At the DFT (PBEsol) level, LaPtAuAl2 (P4/nmm) shows an elastic constant C33 of 161.1 GPa, an elastic constant C44 of 39.63 GPa, a Poisson's ratio (Voigt–Reuss–Hill average) of 0.391, a polycrystalline P-wave velocity of 3.945 km s⁻¹, a v_t (polycrystal) of 1.672 km s⁻¹ and a θ_D from the mean sound velocity of 208.1 K. At the DFT (PBEsol) level, Hf4Rh3Zn (I4/mmm) shows an elastic constant C33 of 183.2 GPa, an elastic constant C44 of 51.07 GPa, a Poisson's ratio (Voigt–Reuss–Hill average) of 0.370, a polycrystalline P-wave velocity of 4.017 km s⁻¹, a v_t (polycrystal) of 1.825 km s⁻¹ and a θ_D from the mean sound velocity of 237.5 K. At the DFT (PBEsol) level, Ca2Pd3Si (calcium palladium silicide) (R-3m) shows an elastic constant C33 of 199.1 GPa, an elastic constant C44 of 26.14 GPa and a Poisson's ratio (Voigt–Reuss–Hill average) of 0.324. According to rVV10, Bi5S4SbTe5 (P3m1) has an elastic constant C33 of 42.91 GPa, an elastic constant C44 of 23.37 GPa and a Poisson's ratio (Voigt–Reuss–Hill average) of 0.268. At the DFT (PBEsol) level, ZrRuAl (P-62m) shows an elastic constant C33 of 206.8 GPa, an elastic constant C44 of 74.86 GPa, a Poisson's ratio (Voigt–Reuss–Hill average) of 0.345, a polycrystalline P-wave velocity of 5.737 km s⁻¹, a v_t (polycrystal) of 2.794 km s⁻¹ and a θ_D from the mean sound velocity of 365.9 K. At the DFT (PBEsol) level, ordered Hf0.5Zr0.5N (P-6m2) shows an elastic constant C33 of 562.6 GPa, an elastic constant C44 of 130.3 GPa, a Poisson's ratio (Voigt–Reuss–Hill average) of 0.248, a polycrystalline P-wave velocity of 6.814 km s⁻¹, a v_t (polycrystal) of 3.945 km s⁻¹ and a θ_D from the mean sound velocity of 576.2 K. At the DFT (PBEsol) level, SrLa5In4 intermetallic (P4/mmm) shows an elastic constant C33 of 41.13 GPa, an elastic constant C44 of 25.19 GPa, a Poisson's ratio (Voigt–Reuss–Hill average) of 0.301, a polycrystalline P-wave velocity of 2.985 km s⁻¹, a v_t (polycrystal) of 1.592 km s⁻¹ and a θ_D from the mean sound velocity of 166.2 K. At the DFT (PBEsol) level, W2Pd intermetallic (P4/nmm) shows an elastic constant C33 of 409.4 GPa, an elastic constant C44 of 109.2 GPa, a Poisson's ratio (Voigt–Reuss–Hill average) of 0.361, a polycrystalline P-wave velocity of 4.872 km s⁻¹, a v_t (polycrystal) of 2.271 km s⁻¹ and a θ_D from the mean sound velocity of 306.9 K. At the DFT (PBEsol) level, Y2SnC (yttrium tin carbide) (P63/mmc) shows an elastic constant C33 of 159.3 GPa, an elastic constant C44 of 51.47 GPa, a Poisson's ratio (Voigt–Reuss–Hill average) of 0.246, a polycrystalline P-wave velocity of 5.102 km s⁻¹, a v_t (polycrystal) of 2.963 km s⁻¹ and a θ_D from the mean sound velocity of 350.4 K. At the DFT (PBEsol) level, SrPd2P4 (strontium palladium phosphide) (I4/mmm) shows an elastic constant C33 of 155.0 GPa, an elastic constant C44 of 27.83 GPa, a Poisson's ratio (Voigt–Reuss–Hill average) of 0.348, a polycrystalline P-wave velocity of 5.369 km s⁻¹, a v_t (polycrystal) of 2.593 km s⁻¹ and a θ_D from the mean sound velocity of 325.4 K. At the DFT (PBEsol) level, MgVGe (P4/nmm) shows an elastic constant C33 of 202.3 GPa, an elastic constant C44 of 55.04 GPa, a Poisson's ratio (Voigt–Reuss–Hill average) of 0.273, a polycrystalline P-wave velocity of 5.761 km s⁻¹, a v_t (polycrystal) of 3.221 km s⁻¹ and a θ_D from the mean sound velocity of 420.4 K. At the DFT (PBEsol) level, Ti3RhZn2 intermetallic (P4mm) shows an elastic constant C33 of 162.9 GPa, an elastic constant C44 of 109.0 GPa and a Poisson's ratio (Voigt–Reuss–Hill average) of 0.327. According to hybrid DFT (HSE06), YPd4Ga8 (I4/mmm) has an elastic constant C33 of 184.6 GPa, an elastic constant C44 of 45.58 GPa and a Poisson's ratio (Voigt–Reuss–Hill average) of 0.308. At the hybrid DFT (HSE06) level, YNiAl5 intermetallic (P4/mmm) shows an elastic constant C33 of 223.3 GPa, an elastic constant C44 of 56.63 GPa and a Poisson's ratio (Voigt–Reuss–Hill average) of 0.200. At the DFT (PBEsol) level, Mg3ZrCu4 (R-3m) shows an elastic constant C33 of 169.4 GPa, an elastic constant C44 of 29.04 GPa, a Poisson's ratio (Voigt–Reuss–Hill average) of 0.309, a polycrystalline P-wave velocity of 5.009 km s⁻¹, a v_t (polycrystal) of 2.631 km s⁻¹ and a θ_D from the mean sound velocity of 351.2 K. At the DFT (PBEsol) level, Mo2Ru5 (R-3m) shows an elastic constant C33 of 592.8 GPa, an elastic constant C44 of 134.3 GPa, a Poisson's ratio (Voigt–Reuss–Hill average) of 0.290, a polycrystalline P-wave velocity of 6.613 km s⁻¹, a v_t (polycrystal) of 3.597 km s⁻¹ and a θ_D from the mean sound velocity of 496.3 K. According to DFT (PBEsol), Y8Al intermetallic (I4/mmm) has an elastic constant C33 of 61.09 GPa, an elastic constant C44 of 30.41 GPa, a Poisson's ratio (Voigt–Reuss–Hill average) of 0.291, a polycrystalline P-wave velocity of 3.951 km s⁻¹, a v_t (polycrystal) of 2.146 km s⁻¹ and a θ_D from the mean sound velocity of 232.3 K. At the hybrid DFT (HSE06) level, Sc3Pt2Ag3 intermetallic (P-62m) shows an elastic constant C33 of 124.5 GPa, an elastic constant C44 of 43.88 GPa, a Poisson's ratio (Voigt–Reuss–Hill average) of 0.329, a polycrystalline P-wave velocity of 4.043 km s⁻¹, a v_t (polycrystal) of 2.041 km s⁻¹ and a θ_D from the mean sound velocity of 254.9 K. According to DFT (PBEsol), ordered Hf0.8Ti0.2N (I4/m) has an elastic constant C33 of 622.3 GPa, an elastic constant C44 of 131.5 GPa, a Poisson's ratio (Voigt–Reuss–Hill average) of 0.250, a polycrystalline P-wave velocity of 6.366 km s⁻¹, a v_t (polycrystal) of 3.677 km s⁻¹ and a θ_D from the mean sound velocity of 545.6 K. According to DFT (PBEsol), RhCu4Al5 intermetallic (P4/m) has an elastic constant C33 of 171.2 GPa, an elastic constant C44 of 106.1 GPa, a Poisson's ratio (Voigt–Reuss–Hill average) of 0.332, a polycrystalline P-wave velocity of 5.933 km s⁻¹, a v_t (polycrystal) of 2.978 km s⁻¹ and a θ_D from the mean sound velocity of 423.8 K. According to DFT (r2SCAN), Co5Te6 (cobalt telluride) (R-3) (remark: doubtful: a missing or small moment may come from starting with too little spin, or none) has an elastic constant C33 of 135.9 GPa and an elastic constant C44 of 52.78 GPa. According to DFT (PBEsol), GaInLiNaS4 (I-4) has an elastic constant C33 of 44.36 GPa, an elastic constant C44 of 21.38 GPa, a largest normal-mode wavenumber at the simulation cell's Brillouin-zone center of 338.2 cm-1, a Poisson's ratio (Voigt–Reuss–Hill average) of 0.353, a polycrystalline P-wave velocity of 4.310 km s⁻¹ and a v_t (polycrystal) of 2.056 km s⁻¹. According to DFT (PBEsol), Cl4Cs2I2Nb (I4/mmm) has an elastic constant C33 of 13.71 GPa, an elastic constant C44 of 7.36 GPa, a Poisson's ratio (Voigt–Reuss–Hill average) of 0.264, a polycrystalline P-wave velocity of 2.174 km s⁻¹, a v_t (polycrystal) of 1.231 km s⁻¹ and a θ_D from the mean sound velocity of 126.1 K. According to DFT (PBEsol), RhNiSi4 (R-3m) has an elastic constant C33 of 274.2 GPa, an elastic constant C44 of 47.53 GPa, a Poisson's ratio (Voigt–Reuss–Hill average) of 0.367, a polycrystalline P-wave velocity of 6.585 km s⁻¹, a v_t (polycrystal) of 3.021 km s⁻¹ and a θ_D from the mean sound velocity of 421.0 K. At the DFT (PBEsol) level, Ca2PSb2Sc2 (I4/mmm) shows an elastic constant C33 of 122.6 GPa, an elastic constant C44 of 18.75 GPa, a Poisson's ratio (Voigt–Reuss–Hill average) of 0.261, a polycrystalline P-wave velocity of 4.974 km s⁻¹, a v_t (polycrystal) of 2.830 km s⁻¹ and a θ_D from the mean sound velocity of 314.4 K. At the DFT (PBEsol) level, ordered Zr0.5Ti0.5As (P-3m1) shows an elastic constant C33 of 216.8 GPa, an elastic constant C44 of 122.5 GPa, a Poisson's ratio (Voigt–Reuss–Hill average) of 0.260, a polycrystalline P-wave velocity of 5.896 km s⁻¹, a v_t (polycrystal) of 3.356 km s⁻¹ and a θ_D from the mean sound velocity of 421.3 K. At the DFT (PBEsol) level, YZn2Ga2 intermetallic (P4/nmm) shows an elastic constant C33 of 133.5 GPa, an elastic constant C44 of 51.60 GPa, a Poisson's ratio (Voigt–Reuss–Hill average) of 0.292, a polycrystalline P-wave velocity of 4.598 km s⁻¹, a v_t (polycrystal) of 2.491 km s⁻¹ and a θ_D from the mean sound velocity of 318.6 K. At the DFT (PBEsol) level, Y5Sc4In4 intermetallic (I4/m) shows an elastic constant C33 of 93.47 GPa, an elastic constant C44 of 49.61 GPa and a Poisson's ratio (Voigt–Reuss–Hill average) of 0.336. According to DFT (PBEsol), MgLa3Zn4 (R-3m) has an elastic constant C33 of 78.88 GPa, an elastic constant C44 of 20.28 GPa, a Poisson's ratio (Voigt–Reuss–Hill average) of 0.306, a polycrystalline P-wave velocity of 3.642 km s⁻¹, a v_t (polycrystal) of 1.926 km s⁻¹ and a θ_D from the mean sound velocity of 223.6 K. According to DFT (PBEsol), BaAuZn2Si (barium gold zinc silicide) (I4mm) has an elastic constant C33 of 104.0 GPa, an elastic constant C44 of 43.69 GPa, a Poisson's ratio (Voigt–Reuss–Hill average) of 0.295, a polycrystalline P-wave velocity of 3.891 km s⁻¹, a v_t (polycrystal) of 2.100 km s⁻¹ and a θ_D from the mean sound velocity of 254.1 K. At the DFT (r2SCAN) level, Ag3AuInNi6Sn (P3m1) shows an elastic constant C33 of 206.9 GPa, an elastic constant C44 of 33.74 GPa, a ΔH_mix relative to Ni6AuAg3In2 (P3m1) and Ni6AuAg3Sn2 (P3m1) of -4.156 meV atom⁻¹, a Poisson's ratio (Voigt–Reuss–Hill average) of 0.343, a polycrystalline P-wave velocity of 4.314 km s⁻¹ and a v_t (polycrystal) of 2.108 km s⁻¹. At the DFT (PBEsol) level, La6RhSn2 (P-62m) shows an elastic constant C33 of 66.22 GPa, an elastic constant C44 of 21.71 GPa, a Poisson's ratio (Voigt–Reuss–Hill average) of 0.341, a polycrystalline P-wave velocity of 3.255 km s⁻¹, a v_t (polycrystal) of 1.598 km s⁻¹ and a θ_D from the mean sound velocity of 172.4 K.